{"formula": "trigonal MnTlTeO6", "sg": "P312", "xc": "r2SCAN", "field gradient Vzz (Tl) [×10²¹ V/m²]": -8.04, "field gradient's asymmetry (Tl)": 0.02, "field gradient Vzz (Mn) [×10²¹ V/m²]": 1.09, "field gradient's asymmetry (Mn)": 0.01, "quadrupole coupling size (Mn) [MHz]": 8.73, "highest NQR line (Mn) [MHz]": 2.62}
{"formula": "orthorhombic Ag2RhMg8", "sg": "Immm", "xc": "r2SCAN", "field gradient Vzz (Rh) [×10²¹ V/m²]": 2.44, "field gradient's asymmetry (Rh)": 0.60, "field gradient Vzz (Ag) [×10²¹ V/m²]": -1.37, "field gradient's asymmetry (Ag)": 0.64}
{"formula": "hexagonal Ni13Yb3B2", "sg": "P6/mmm", "xc": "r2SCAN", "field gradient Vzz (B) [×10²¹ V/m²]": -0.66, "field gradient's asymmetry (B)": 0.00, "quadrupole coupling size (B) [MHz]": 0.649, "highest NQR line (B) [MHz]": 0.325}
{"formula": "La2NiGa", "sg": "P21/m", "xc": "r2SCAN", "field gradient Vzz (Ni) [×10²¹ V/m²]": 8.86, "field gradient's asymmetry (Ni)": 0.71, "quadrupole coupling size (Ni) [MHz]": 34.7, "highest NQR line (Ni) [MHz]": 18.8, "field gradient Vzz (Ga) [×10²¹ V/m²]": 4.89, "field gradient's asymmetry (Ga)": 0.52}
{"formula": "Sr2Cu(BO3)2", "sg": "C2/m", "xc": "r2SCAN+U", "field gradient Vzz (Sr) [×10²¹ V/m²]": 5.52, "field gradient's asymmetry (Sr)": 0.02, "quadrupole coupling size (Sr) [MHz]": 40.7, "highest NQR line (Sr) [MHz]": 6.78, "field gradient Vzz (Cu) [×10²¹ V/m²]": -8.54, "field gradient's asymmetry (Cu)": 0.19}
{"formula": "rhombohedral Cs2HfB2O6", "sg": "R-3m", "xc": "r2SCAN+rVV10", "field gradient Vzz (Cs) [×10²¹ V/m²]": 5.78, "field gradient's asymmetry (Cs)": 0.00, "quadrupole coupling size (Cs) [MHz]": 0.479, "highest NQR line (Cs) [MHz]": 0.103, "field gradient Vzz (Hf) [×10²¹ V/m²]": 11.9, "field gradient's asymmetry (Hf)": 0.00}
{"formula": "orthorhombic SnCu", "sg": "Cmcm", "xc": "r2SCAN", "field gradient Vzz (Cu) [×10²¹ V/m²]": 2.07, "field gradient's asymmetry (Cu)": 0.90, "quadrupole coupling size (Cu) [MHz]": 11.0, "highest NQR line (Cu) [MHz]": 6.20, "field gradient Vzz (Sn) [×10²¹ V/m²]": 4.58, "field gradient's asymmetry (Sn)": 0.79}
{"formula": "cubic SnNb", "sg": "P213", "xc": "r2SCAN", "field gradient Vzz (Nb) [×10²¹ V/m²]": 0.73, "field gradient's asymmetry (Nb)": 0.00, "quadrupole coupling size (Nb) [MHz]": 5.64, "highest NQR line (Nb) [MHz]": 0.941, "field gradient Vzz (Sn) [×10²¹ V/m²]": -12.1, "field gradient's asymmetry (Sn)": 0.00}
{"formula": "Hf3B3C", "sg": "Cmcm", "xc": "r2SCAN", "field gradient Vzz (C) [×10²¹ V/m²]": -0.97, "field gradient's asymmetry (C)": 0.24}
{"formula": "tetragonal CuMg4Y5", "sg": "P4/mmm", "xc": "r2SCAN", "field gradient Vzz (Cu) [×10²¹ V/m²]": -0.91, "field gradient's asymmetry (Cu)": 0.00, "quadrupole coupling size (Cu) [MHz]": 4.87, "highest NQR line (Cu) [MHz]": 2.43}
{"formula": "Ni7AlSn2As2", "sg": "I4/mmm", "xc": "r2SCAN", "field gradient Vzz (Al) [×10²¹ V/m²]": -0.35, "field gradient's asymmetry (Al)": 0.00, "quadrupole coupling size (Al) [MHz]": 1.24, "highest NQR line (Al) [MHz]": 0.372, "field gradient Vzz (Sn) [×10²¹ V/m²]": 6.40, "field gradient's asymmetry (Sn)": 0.00}
{"formula": "triclinic C15H13FO2", "sg": "P-1", "xc": "r2SCAN+rVV10", "field gradient Vzz (F) [×10²¹ V/m²]": 27.8, "field gradient's asymmetry (F)": 0.01}
{"formula": "hexagonal Cu6Zr2Mg", "sg": "P6/mmm", "xc": "r2SCAN", "field gradient Vzz (Mg) [×10²¹ V/m²]": -0.48, "field gradient's asymmetry (Mg)": 0.00, "quadrupole coupling size (Mg) [MHz]": 2.29, "highest NQR line (Mg) [MHz]": 0.687, "field gradient Vzz (Zr) [×10²¹ V/m²]": 6.63, "field gradient's asymmetry (Zr)": 0.00}
{"formula": "Cs2Ca2NpO6", "sg": "C2/m", "xc": "r2SCAN+U", "field gradient Vzz (Cs) [×10²¹ V/m²]": -17.9, "field gradient's asymmetry (Cs)": 0.13, "quadrupole coupling size (Cs) [MHz]": 1.49, "highest NQR line (Cs) [MHz]": 0.318, "field gradient Vzz (Ca) [×10²¹ V/m²]": 3.49, "field gradient's asymmetry (Ca)": 0.11}
{"formula": "triclinic C15H19BBr2Fe", "sg": "P-1", "xc": "r2SCAN+rVV10", "field gradient Vzz (Fe) [×10²¹ V/m²]": 10.1, "field gradient's asymmetry (Fe)": 0.50, "field gradient Vzz (B) [×10²¹ V/m²]": -2.61, "field gradient's asymmetry (B)": 0.80, "quadrupole coupling size (B) [MHz]": 2.56, "highest NQR line (B) [MHz]": 1.41}
{"formula": "monoclinic Ga2CuCaBa2F14", "sg": "C2/c", "xc": "r2SCAN+U", "field gradient Vzz (Ga) [×10²¹ V/m²]": -3.11, "field gradient's asymmetry (Ga)": 0.78, "quadrupole coupling size (Ga) [MHz]": 12.9, "highest NQR line (Ga) [MHz]": 7.06}
{"formula": "monoclinic V2CoF9", "sg": "C2", "xc": "r2SCAN+U", "field gradient Vzz (Co) [×10²¹ V/m²]": 8.97, "field gradient's asymmetry (Co)": 0.04, "quadrupole coupling size (Co) [MHz]": 91.1, "highest NQR line (Co) [MHz]": 19.5, "field gradient Vzz (V) [×10²¹ V/m²]": -6.58, "field gradient's asymmetry (V)": 0.89}
{"formula": "KPbVO5", "sg": "C2/c", "xc": "r2SCAN", "field gradient Vzz (V) [×10²¹ V/m²]": -2.09, "field gradient's asymmetry (V)": 0.60, "quadrupole coupling size (V) [MHz]": 2.62, "highest NQR line (V) [MHz]": 0.541}
{"formula": "monoclinic Mo2Y2Ge2C", "sg": "C2/m", "xc": "r2SCAN", "field gradient Vzz (Y) [×10²¹ V/m²]": 2.43, "field gradient's asymmetry (Y)": 0.13, "field gradient Vzz (Mo) [×10²¹ V/m²]": -10.9, "field gradient's asymmetry (Mo)": 0.32, "quadrupole coupling size (Mo) [MHz]": 5.78, "highest NQR line (Mo) [MHz]": 1.70}
{"formula": "orthorhombic Ni5Ba2Ge3", "sg": "Ibam", "xc": "r2SCAN", "field gradient Vzz (Ba) [×10²¹ V/m²]": -17.2, "field gradient's asymmetry (Ba)": 0.32, "quadrupole coupling size (Ba) [MHz]": 97.9, "highest NQR line (Ba) [MHz]": 49.8}
{"formula": "tetragonal GaSrBa3", "sg": "P42/mnm", "xc": "r2SCAN", "field gradient Vzz (Sr) [×10²¹ V/m²]": 5.45, "field gradient's asymmetry (Sr)": 0.47, "quadrupole coupling size (Sr) [MHz]": 40.2, "highest NQR line (Sr) [MHz]": 6.58, "field gradient Vzz (Ga) [×10²¹ V/m²]": 5.94, "field gradient's asymmetry (Ga)": 0.14}
{"formula": "Sc2TiIr3", "sg": "Cmmm", "xc": "r2SCAN", "field gradient Vzz (Sc) [×10²¹ V/m²]": -1.19, "field gradient's asymmetry (Sc)": 0.74, "quadrupole coupling size (Sc) [MHz]": 6.34, "highest NQR line (Sc) [MHz]": 1.28, "field gradient Vzz (Ti) [×10²¹ V/m²]": -1.36, "field gradient's asymmetry (Ti)": 0.77}
{"formula": "tetragonal Sn2Zn2Ba", "sg": "I4/mmm", "xc": "r2SCAN", "field gradient Vzz (Ba) [×10²¹ V/m²]": 3.76, "field gradient's asymmetry (Ba)": 0.00, "quadrupole coupling size (Ba) [MHz]": 21.5, "highest NQR line (Ba) [MHz]": 10.7, "field gradient Vzz (Zn) [×10²¹ V/m²]": -2.12, "field gradient's asymmetry (Zn)": 0.00}
{"formula": "tetragonal Zn3AuRh2", "sg": "P4/mmm", "xc": "r2SCAN", "field gradient Vzz (Rh) [×10²¹ V/m²]": 0.33, "field gradient's asymmetry (Rh)": 0.00}